DFT results

- rhombohedral Sc₂Bi₂STe₅ (space group R3m): r2SCAN+SOC (remark: doubtful: it includes the strain energy of another functional's geometry) ΔEf -0.79 eV per atom